crystal & symmetry & system & theory & remark & result \\
\hline
IrH(CO)$_{4}$ + NH$_{2}$ → Ir(CO)$_{4}$ + NH$_{3}$ (abstraction, gas phase) & - & - & transition-state theory with Eckart tunneling on ωB97M-V//ωB97X-D3(BJ) & not checked against measurements; overstated, as the saddle lies below the reactants; strong spin-orbit coupling is left out & log10 of the rate constant in cm³ molecule⁻¹ s⁻¹ (100 °C, high-pressure limit) -13.3; log10 of the rate constant in cm³ molecule⁻¹ s⁻¹ (200 °C, high-pressure limit) -13.1; log10 of the rate constant in cm³ molecule⁻¹ s⁻¹ (300 °C, high-pressure limit) -13.0; log10 of the rate constant in cm³ molecule⁻¹ s⁻¹ (400 °C, high-pressure limit) -13.0 \\
iridium & Fm$\bar{3}$m & adsorbed atomic H on the (111) surface, unreconstructed stepped (332) surface, 12.5 Å wide terraces, close-packed B steps with triangular microfacets, one H at the terrace center every 8.1 Å parallel to the step, each bound to 2 terrace Ir & GGA-PBEsol & not checked against measurements; on a coarse k-mesh; may be a saddle & energy above its best site in the terrace's middle 0.06 eV \\
magnesium monoxide & Fm$\bar{3}$m & Ti$_\text{Mg}$-Al$_\text{Mg}$ complex, charge 0, spin 3/2, about C2v symmetry, nucleus: Mg with 6 O at 2.09 to 2.33 Å, 2.95 Å from the atom with the most spin, mean of 2 alike & PBEsol on HSE06 geometries & not a gapped ground state in this method; the isotropic part lacks core polarization & isotropic ²⁵Mg hyperfine coupling a -3.14 MHz; axial ²⁵Mg hyperfine coupling b (A∥ = a + 2b) -0.23 MHz \\
I transfer from adsorbed SiI$_{3}$N(CH$_{3}$)$_{2}$ to the Mo/Si-terminated tetragonal MoSi$_{2}$(110) surface to give SiI$_{2}$N(CH$_{3}$)$_{2}$* and I* & - & - & harmonic transition-state theory on r2SCAN+rVV10//rev-vdW-DF2 & the same calculation in rev-vdW-DF2 missed its lab check on barriers; an adsorbate has partly split; only an estimate, as no saddle converged; further bonds break past the saddle & log10 of the backward rate constant in s⁻¹ (300 °C, per site at unit coverages) 1.1 \\
α-cristobalite SiO2(101) with 4.9 single silanols per nm² & - & band of the O-H stretch of weakly hydrogen-bonded OH bonded to Si (the lower in wavenumber of 2 such; 2 modes per cell) at the reacting site before the step O-H* + MoCl5 → O-MoCl4* + HCl, 1.6 nm² cell & rev-vdW-DF2 & not checked against measurements & infrared intensity (per cell, field normal to the surface) 34 km/mol \\
C & Fd-3m & Al on C's site next to S on C's site, in its lowest form at each charge & HSE & - & lowest principal value of the elastic dipole (positive if it expands the crystal) (charge -1, Fermi level at the valence band top) 32.5 eV; middle principal value of the elastic dipole (positive if it expands the crystal) (charge -1, Fermi level at the valence band top) 36.6 eV; highest principal value of the elastic dipole (positive if it expands the crystal) (charge -1, Fermi level at the valence band top) 95.9 eV \\
zincblende zinc(II) sulfide & F$\bar{4}$3m & Ag$_\text{Zn}$ center & DD-RSH-CAM & a charge may not be stable; a lower state may be missing; a further charge may be stable; this method missed its lab check & highest stable charge 1 e; lowest stable charge -1 e \\
bare NiAl(110) & - & ordered monolayer of the alcohol C8H18O (R-OH → RO* + ½ H2, R = octyl) & r2SCAN+rVV10 on rev-vdW-DF2 geometries & this kind of calculation missed its lab check & packing density with the lowest energy per molecule (out of 3.46 and 4.33) 4.33 molecules/nm² \\
2H-MoS2 (P63/mmc) with Re on 2% of the Mo sites (3.7×10²⁰ cm⁻³) & - & bulk layered crystal, periodic array of neutral dopants, at the undoped r2SCAN+rVV10 lattice, no spin-orbit coupling & r2SCAN on r2SCAN+rVV10 geometries & not checked against measurements & shift on doping of the lowest level into which the conduction band edge splits -0.041 eV; spectral weight of the lowest level into which the conduction band edge splits 79 %; shift on doping of the second-lowest level into which the conduction band edge splits 0.004 eV; spectral weight of the second-lowest level into which the conduction band edge splits 16 % \\
Ru & P63/mmc & C-P pair (interstitial C and P on Ru's site), 96-site supercell & PBEsol on rescaled r2SCAN geometries & not checked against measurements; the interaction reaches far, so further shells and periodic images may matter; only an order of magnitude, with no vibrational entropy & log10 of the equilibrium pairing constant (the pairs' concentration over the product of the lone atoms', all per host atom, in dilute solution at 100 °C) 5.0; log10 of the equilibrium pairing constant (the pairs' concentration over the product of the lone atoms', all per host atom, in dilute solution at 400 °C) 3.2 \\
zirconium disilicide & Cmcm & Ge$_\text{Zr}$ center, rich limits from the elemental reference phases or the onset of spontaneous vacancy formation, neglecting secondary compound phases & RPBE on r2SCAN geometries & not checked against measurements & solution energy (Zr-rich, Ge from bulk Ge) 3.92 eV; solution energy (Si-rich, Ge from bulk Ge) 2.26 eV \\
SnO$_{2}$ (amorphous) & - & one He atom, at the minimum-energy site of one simulation cell, centre 2.34 Å from the closest atom of the guest-free glass, closest contact He···O = 2.39 Å & rev-vdW-DF2 on r2SCAN+rVV10 geometries & not checked against measurements; a learned potential made the glass & solution energy (from the free gas, negative if bound) 0.33 eV \\
In-Ga-O in the amorphous phase (In:Ga at. ratio 1:5) & - & O atom (neighbours Ga at 1.78 Å (which has 4 O), Ga at 1.86 Å (5 O); 2.41 Å from the defect) at an O vacancy (charge +2; the missing O was bonded to 3 Ga; nearest metals Ga at 1.9 Å, Ga at 2.2 Å, Ga at 2.8 Å, Ga at 3.0 Å and Ga at 3.3 Å), spectral broadening 1 eV, measured ZnO peak used as the energy calibration standard & LAK with a full core hole on r2SCAN geometries & such values missed their lab check; a learned potential made the glass; includes a lasting rearrangement of the glass & onset of the O K-edge absorption (where the cross-section reaches 0.25 Mb) 531.85 eV; centroid of the O K-edge absorption (over 528 to 548 eV) 538.20 eV; peak energy of the O K-edge absorption (1st of 4 peaks) 534.1 eV; peak energy of the O K-edge absorption (2nd of 4 peaks) 537.4 eV; peak energy of the O K-edge absorption (3rd of 4 peaks) 541.4 eV; peak energy of the O K-edge absorption (4th of 4 peaks) 543.7 eV \\
GaAlSb2 & P-4m2 & Ag on Al's site, an ordered alloy & r2SCAN+rVV10 & this charge state isn't settled & Bader charge of the Ag atom (defect charge 0) -0.14 e \\
reaction Al(C$_{2}$H$_{5}$)$_{3}$* → Al(C$_{2}$H$_{5}$)$_{2}$* + C$_{2}$H$_{5}$* on Al/Sc-terminated Al$_{3}$Sc(111) precovered with 2.5 acac per nm² & - & 2.03 nm² cell, acac: acetylacetonate & RPBE//rev-vdW-DF2 & the layer rearranges into a higher form than its reference, and a lower one may exist; any barrier to entering the layer is left out & energy of the transition state relative to the gas-phase reactant 2.15 eV \\
Au & Fm-3m & in shear on (111) along [1-10], other stresses relaxed & r²SCAN & - & strain normal to the plane (at 1.4% shear strain) 0.0 %; strain normal to the plane (at 3.5% shear strain) 0.1 %; strain normal to the plane (at 5.2% shear strain) 0.3 %; strain normal to the plane (at 6.1% shear strain) 0.5 %; strain normal to the plane (at 7% shear strain) 0.6 %; strain normal to the plane (at 8.3% shear strain) 0.9 % \\
GaF$_{3}$ + GeH$_{4}$ → GaHF$_{2}$ + GeH$_{3}$F (gas-phase ligand exchange) & - & - & ωB97X-D3(BJ) & - & reaction entropy at 298 K and 1 bar 20.0 J/(mol K); zero-point contribution to the reaction enthalpy 0.8 kJ/mol \\
zincblende gallium monophosphide & F$\bar{4}$3m & Pd$_\text{Ga}$ center, M$_{tot}$ = 2 μ_B at q = +1, M$_{tot}$ = 3 μ_B at q = 0 & DD-r2SCAN & the spin is unsure; such values missed their lab check & relaxation energy (charge +1, from the geometry of charge 0) 0.09 eV; Huang Rhys factor (charge +1, from the geometry of charge 0) 4.1; effective phonon energy (charge +1, along the +1/0 configuration coordinate) 17 meV; relaxation energy (charge 0, from the geometry of charge +1) 0.10 eV; Huang Rhys factor (charge 0, from the geometry of charge +1) 4.6; effective phonon energy (charge 0, along the +1/0 configuration coordinate) 19 meV \\
initially clean Si(100)-p(2×2) (asymmetric dimers) with 6.8 HBr/nm² added & - & recoil ejection of H from the surface, outward normal impulse on the hydrogen atom, bound to 1 surface silicon atom and recessed 1.61 Å from the highest atom, 1.18 nm² simulation cell at 0 K & HSE06 on r2SCAN geometries & the same calculation in r2SCAN missed its lab check on differences between elements' cohesive energies & frozen-atom removal energy (to take neutral H far away with every atom frozen) 3.61 eV \\
monolayer GaSe-type InS on a polar monolayer of α-In2Se3-type Ga2Se3 & - & 1×1 on 1×1 cells, the polar layer strained to fit, the polar layer's dipole away from GaSe-type InS, which lies on its sixfold side & rev-vdW-DF2 with spin-orbit coupling & not checked against measurements & valence band maximum relative to the vacuum above (at 0.22 of the way from Γ to K) -6.232 eV; share of the valence band maximum on layer 1 from the bottom 58 %; share of the valence band maximum on layer 2 from the bottom 42 %; conduction band minimum relative to the vacuum above (at Γ) -5.451 eV; share of the conduction band minimum on layer 1 from the bottom 84 %; share of the conduction band minimum on layer 2 from the bottom 16 % \\
Ga-Zn-O in the amorphous phase (Ga:Zn at. ratio 5:1) & - & Ga atom (bonded to 4 O; 3.62 Å from the defect) at an O vacancy (charge +2; the missing O was bonded to 3 Ga; nearest metals Ga at 2.0 Å, Ga at 2.1 Å, Ga at 2.7 Å, Ga at 2.9 Å and Ga at 3.3 Å) & LAK on r2SCAN geometries & such values missed their lab check; a learned potential made the glass; includes a lasting rearrangement of the glass & quadrupole coupling C_Q of ⁷¹Ga 20.5 MHz \\
β-trisilicon tetranitride & - & C$_\text{Si}$-Al$_\text{Si}$ complex, M$_{tot}$ = 1 μ_B at q = 0, M$_{tot}$ = 0 μ_B at q = -1, metastable state at q = -1 & r²SCAN & this method missed its lab check & transition level above valence band (0/-1) 1.13 eV; transition level below conduction band (0/-1) 3.86 eV \\
the aqueous reaction H3PO4 + W(O)2(OH)(NHW(O)2(OH)) → W(O)2(OH)(OP(O)(OH)2) + W(O)2(OH)(NH2) & - & undissociated molecules at 1 mol/L in pure water, no explicit solvent & DLPNO-CCSD(T)/CBS//B3LYP-D4 plus ωB97M-V/SMD solvation & checked against only a few measurements & Gibbs energy of reaction at 25 °C -47.1 kJ/mol \\
Pt/Ag(111) (single adatom, 1.5% biaxial compression) & - & - & GGA-PBEsol & the same calculation in r2SCAN+rVV10 missed its lab check on metal adatoms & adsorption energy from the free atom (negative if bound) -4.218 eV \\
adsorbed F monomer on ML 1T-HfS$_{2}$ & - & - & r2SCAN+rVV10 & not checked against measurements; may depend on the cell and k-mesh & adsorption energy from the free atom (negative if bound) -2.438 eV \\
Mo(CO)₆ adsorption on fluorinated rutile-phase TiO₂(110) (5.2 F_t and 5.2 F_br per nm²) & - & undissociated, 0.87 molecules/nm² & RPBE-D3//r2SCAN+rVV10 & not checked against measurements; the gap nearly closes, so it's sensitive to the cell and method; depends on the slab's thickness; the surface is metastable, as it has a lower form & adsorption energy (negative if bound) -0.45 eV \\
gas-phase protolysis NbCp(CO)4 + HCl → NbCl(CO)4 + CpH & - & - & PBE0-D3(BJ)//ωB97X-D3(BJ) & the same calculation in ωB97M-V missed its lab check on activation energies; a lower saddle may exist & activation enthalpy at 298 K (from separated reactants, singlet path) 136.4 kJ/mol \\
N$_{2}$H$_{4}$* → 2 NH$_{2}$* on N(CH$_{3}$)$_{2}$-precovered Mo(110) (4.5 N(CH$_{3}$)$_{2}$/nm²) & - & surface cell area 1.12 nm² & optB88-vdW//rev-vdW-DF2 & the same calculation in rev-vdW-DF2 missed its lab check on clean surfaces' barriers; the barrier may be too high, as the path starts above the reactants' lowest state; the layer rearranges into a higher form than its reference, and a lower one may exist; any barrier to entering the layer is left out & energy of the transition state relative to the gas-phase reactant 0.05 eV \\
bare cubic TaN(100), distorted & - & surface N atom (bonded to 5 Ta, and to Co of the adsorbate; 0.5 Å below the adsorbate-free surface's top heavy atom) beside intact adsorbed CoCp2, coverage 0.65 per nm² & PBEsol ΔSCF on r2SCAN+rVV10 geometries & its lab check passed, but had no case like this; the thin slab distorts; the surface is metastable, as it has a lower form; partly dissociated, with a bond stretched by over 18%; the slab is probably too thin, so it may be 0.4 eV off & core-level N 1s binding energy (from the Fermi level, calibrated to one measured line) 397.96 eV; core-level N 1s binding-energy shift (relative to the substrate's own line) -0.68 eV \\
alpha-Al2O3 & R-3c & C on Al's site next to Ca on Al's site, charge -2 & r²SCAN & such values missed their lab check & initial-state O 1s binding-energy shift from the perfect crystal (one atom 0.9 Å from the defect's centre) 0.85 eV; initial-state O 1s binding-energy shift from the perfect crystal (one atom 2.1 Å from the defect's centre) -1.60 eV; initial-state O 1s binding-energy shift from the perfect crystal (one atom 2.3 Å from the defect's centre) 1.15 eV; initial-state O 1s binding-energy shift from the perfect crystal (one atom 2.5 Å from the defect's centre, the lower in value of 2 sorts there) -1.78 eV; initial-state O 1s binding-energy shift from the perfect crystal (one atom 2.5 Å from the defect's centre, the higher in value of 2 sorts there) -1.47 eV; initial-state O 1s binding-energy shift from the perfect crystal (one atom 2.8 Å from the defect's centre) -1.67 eV \\
a free-standing (111) film of 6 cation layers cut from polar orthorhombic (Pca21) ZrO2 & - & polar axis c, with 1 × (OH⁻ added on the positive face and H⁺ added on the negative face), doped with 1 Si for Zr per 46 Å² cell, dopants in the outermost cation layer at the polarization's negative face & LDA on r2SCAN+rVV10 geometries & not checked against measurements; includes a lasting rearrangement of the host; sensitive to the arrangement of H & change on doping in the vacuum-level step (polarization's positive face minus polarization's negative face) -0.78 eV \\
reaction Rh(MeCp)(chd)(g) + 15/2 H2(g) → Rh(s) + C6H6(g) + 6 CH4(g) & - & chd: 1,3-cyclohexadiene & r2SCAN+rVV10//rev-vdW-DF2 & this method missed its lab check, putting depositions too far uphill & electronic reaction energy -7.41 eV; reaction free energy with each gas at 1 bar (200 °C) -5.93 eV; reaction free energy with each gas at 1 bar (300 °C) -5.84 eV; reaction free energy with each gas at 1 bar (400 °C) -5.73 eV \\